r²SCAN run on V_O near the Al2O3/4H-SiC(0001) interface, 2.9 Å into the amorphous Al2O3 from interface 1, the Si face, (0001), of 4H-SiC against Al2O3, total charge +1, reaction: H in the O vacancy → the vacancy + H on a nearby anion (remark: one path at one site in one model; only H's modes are counted; not checked against measurements) finished: zero-point energy correction to the forward activation energy, with hydrogen = -0.082 eV, ZPE(TS) − ZPE(initial state), D isotope = -0.058 eV, zero-point correction to the reverse barrier with hydrogen = -0.159 eV, zero-point energy correction to the reverse barrier for deuterium = -0.112 eV, reaction-energy shift from zero-point motion for ¹H = 0.077 eV, ZPE correction to the reaction energy (D) = 0.054 eV
r²SCAN run on a Si dangling bond (backed by two Si and one O) near the interface of Al2O3 on Si(001), 0.6 Å into the Si from interface 2, the lower (001) face of Si against Al2O3, total charge 0, reaction: Si• + NH3 → Si-NH2 + H (remark: one path at one site in one model; the bonds that change differ from those named; the released atom ends up bonded, not free; only H's modes are counted; not checked against measurements) finished: zero-point energy correction to the forward activation energy, with hydrogen = -0.227 eV, ZPE(TS) − ZPE(initial state), D isotope = -0.161 eV, zero-point correction to the reverse barrier with hydrogen = -0.059 eV, zero-point energy correction to the reverse barrier for deuterium = -0.042 eV, reaction-energy shift from zero-point motion for ¹H = -0.168 eV, ZPE correction to the reaction energy (D) = -0.119 eV
r²SCAN run on SiO2 on strained Si0.75Ge0.25(001), lattice-matched in-plane to Si, Si dangling bond (backed by two Si and one Ge, a model of the Pb1 centre) near the interface, 1.0 Å into the Si0.75Ge0.25 from interface 1, total charge -1, reaction: Si-H → bare Si + H in a nearby bond (remark: one path at one site in one model; the products have a lower arrangement; only H's modes are counted; the same calculation in HSE06 missed its lab check) finished: zero-point energy correction to the forward activation energy, with hydrogen = -0.114 eV, ZPE(TS) − ZPE(initial state), D isotope = -0.081 eV, zero-point correction to the reverse barrier with hydrogen = -0.064 eV, zero-point energy correction to the reverse barrier for deuterium = -0.045 eV, reaction-energy shift from zero-point motion for ¹H = -0.050 eV, ZPE correction to the reaction energy (D) = -0.036 eV
r²SCAN run on O vacancy near the interface of HfO2 on SiO2 on Si(110), 4.8 Å into the amorphous HfO2 from interface 2, the first interface of SiO2 with HfO2, total charge +1, reaction: H in the O vacancy → the vacancy + H on a nearby anion (remark: one path at one site in one model; the products have a lower arrangement; only H's modes are counted; not checked against measurements) finished: zero-point energy correction to the forward activation energy, with hydrogen = -0.037 eV, ZPE(TS) − ZPE(initial state), D isotope = -0.026 eV, zero-point correction to the reverse barrier with hydrogen = -0.109 eV, zero-point energy correction to the reverse barrier for deuterium = -0.077 eV, reaction-energy shift from zero-point motion for ¹H = 0.072 eV, ZPE correction to the reaction energy (D) = 0.051 eV
r²SCAN run on a Si dangling bond (backed by three Si) near the interface of HfO2 on Si(001), 0.6 Å into the Si from interface 1, the upper (001) face of Si against HfO2, total charge 0, reaction: Si-H + H2O → Si-OH + H2 (remark: one path at one site in one model; only H's modes are counted; not checked against measurements) finished: zero-point energy correction to the forward activation energy, with hydrogen = -0.142 eV, ZPE(TS) − ZPE(initial state), D isotope = -0.100 eV, zero-point correction to the reverse barrier with hydrogen = -0.020 eV, zero-point energy correction to the reverse barrier for deuterium = -0.014 eV, reaction-energy shift from zero-point motion for ¹H = -0.122 eV, ZPE correction to the reaction energy (D) = -0.086 eV
r²SCAN run on regular arsenic-arsenic bond near the interface of Al2O3 with the arsenic-terminated (001) face of GaAs, 1.0 Å into the GaAs from interface 1, the upper As-terminated (001) face of GaAs against Al2O3, total charge +1, reaction: among the atoms of As-H-As, a step that breaks As-As and As-H and forms As-As and As-H (remark: one path at one site in one model; a more direct path may be much lower; only H's modes are counted, with one too many at the saddle; not checked against measurements) finished: zero-point energy correction to the forward activation energy, with hydrogen = -0.039 eV, ZPE(TS) − ZPE(initial state), D isotope = -0.028 eV, zero-point correction to the reverse barrier with hydrogen = -0.028 eV, zero-point energy correction to the reverse barrier for deuterium = -0.020 eV, reaction-energy shift from zero-point motion for ¹H = -0.011 eV, ZPE correction to the reaction energy (D) = -0.008 eV
r²SCAN run on near-interface Si dangling bond with three O back-bonds at SiO2/Si(110), 4.3 Å into the amorphous SiO2 from interface 2, total charge 0, reaction: Si-H + H2O → Si-OH + H2 (remark: one path at one site in one model; may include a change elsewhere in the stack; the reactants have a lower arrangement; only H's modes are counted; not checked against measurements) finished: zero-point energy correction to the forward activation energy, with hydrogen = -0.169 eV, ZPE(TS) − ZPE(initial state), D isotope = -0.120 eV, zero-point correction to the reverse barrier with hydrogen = 0.035 eV, zero-point energy correction to the reverse barrier for deuterium = 0.025 eV, reaction-energy shift from zero-point motion for ¹H = -0.204 eV, ZPE correction to the reaction energy (D) = -0.144 eV
r²SCAN run on a Ge dangling bond (backed by three Ge) near the interface of GeO2 on Ge(110), 0.8 Å into the Ge from interface 2, total charge 0, reaction: Ge• + H2 → Ge-H + H (remark: one path at one site in one model; the released atom ends up bonded, not free; only H's modes are counted; not checked against measurements) finished: zero-point energy correction to the forward activation energy, with hydrogen = -0.161 eV, ZPE(TS) − ZPE(initial state), D isotope = -0.114 eV, zero-point correction to the reverse barrier with hydrogen = -0.194 eV, zero-point energy correction to the reverse barrier for deuterium = -0.137 eV, reaction-energy shift from zero-point motion for ¹H = 0.033 eV, ZPE correction to the reaction energy (D) = 0.023 eV
r²SCAN run on an N vacancy near the interface of pseudomorphic Al0.5Ga0.5N on GaN(0001), 1.0 Å into the Al0.5Ga0.5N from interface 1, the Ga face, (0001), of GaN against Al0.5Ga0.5N, total charge +2, reaction: H in the N vacancy → the vacancy + H on a nearby anion (remark: one path at one site in one model; the products have a lower arrangement; only H's modes are counted; not checked against measurements) finished: zero-point energy correction to the forward activation energy, with hydrogen = 0.009 eV, ZPE(TS) − ZPE(initial state), D isotope = 0.007 eV, zero-point correction to the reverse barrier with hydrogen = -0.153 eV, zero-point energy correction to the reverse barrier for deuterium = -0.109 eV, reaction-energy shift from zero-point motion for ¹H = 0.163 eV, ZPE correction to the reaction energy (D) = 0.115 eV
r²SCAN run on germanium dangling bond with two Si back-bonds and one Ge back-bond near the SiO2/Si0.25Ge0.75(001) interface, Si0.25Ge0.75 relaxed, 1.4 Å into the Si0.25Ge0.75 from interface 1, total charge +1, reaction: Ge-H → bare Ge + H in a nearby bond (remark: one path at one site in one model; only H's modes are counted; the same calculation in HSE06 missed its lab check) finished: zero-point energy correction to the forward activation energy, with hydrogen = -0.071 eV, ZPE(TS) − ZPE(initial state), D isotope = -0.050 eV, zero-point correction to the reverse barrier with hydrogen = -0.053 eV, zero-point energy correction to the reverse barrier for deuterium = -0.038 eV, reaction-energy shift from zero-point motion for ¹H = -0.018 eV, ZPE correction to the reaction energy (D) = -0.012 eV
r²SCAN+rVV10 run on three-Hf-backed O dangling-bond trap near the amorphous HfO2/single-layer MoS2 interface, 1.4 Å into the amorphous HfO2 from interface 2, total charge +1, reaction: O-H + H on an anion → bare O + H2 (remark: one path at one site in one model; more than one step, with one saddle converged; only H's modes are counted; not checked against measurements) finished: zero-point energy correction to the forward activation energy, with hydrogen = -0.204 eV, ZPE(TS) − ZPE(initial state), D isotope = -0.144 eV, zero-point correction to the reverse barrier with hydrogen = -0.046 eV, zero-point energy correction to the reverse barrier for deuterium = -0.032 eV, reaction-energy shift from zero-point motion for ¹H = -0.158 eV, ZPE correction to the reaction energy (D) = -0.112 eV
rev-vdW-DF2 run on reaction Ni(CH2CHCH2)(Cp)* → Ni(Cp)* + CH2CHCH2* on Ni/Si-terminated NiSi(111) precovered with 2.6 Si per nm², surface cell area 1.16 nm² finished: change in forward activation energy on including zero-point energy = 0.01 eV
r²SCAN run on Ge dangling bond back-bonded to three Ge atoms near the Al2O3/Ge(001) interface, 0.7 Å into the Ge from interface 1, the upper (001) face of Ge against Al2O3, total charge 0, reaction: Ge• + NH3 → Ge-NH2 + H (remark: one path at one site in one model; the bonds that change differ from those named; the released atom ends up bonded, not free; a carrier stays in the bands, so the reacting atoms have another charge; only H's modes are counted, with one too many at the saddle; not checked against measurements) finished: zero-point energy correction to the forward activation energy, with hydrogen = -0.041 eV, ZPE(TS) − ZPE(initial state), D isotope = -0.029 eV, zero-point correction to the reverse barrier with hydrogen = -0.007 eV, zero-point energy correction to the reverse barrier for deuterium = -0.005 eV, reaction-energy shift from zero-point motion for ¹H = -0.034 eV, ZPE correction to the reaction energy (D) = -0.024 eV
r²SCAN run on O vacancy in the vicinity of the a-SiO2/a-HfO2 interface, 0.3 Å into the amorphous SiO2 from interface 2, total charge +1, reaction: H in the O vacancy → the vacancy + H on a nearby anion (remark: one path at one site in one model; the end is hardly a minimum; only H's modes are counted, with one too many at the saddle; not checked against measurements) finished: zero-point energy correction to the forward activation energy, with hydrogen = -0.064 eV, ZPE(TS) − ZPE(initial state), D isotope = -0.045 eV, zero-point correction to the reverse barrier with hydrogen = -0.104 eV, zero-point energy correction to the reverse barrier for deuterium = -0.074 eV, reaction-energy shift from zero-point motion for ¹H = 0.040 eV, ZPE correction to the reaction energy (D) = 0.029 eV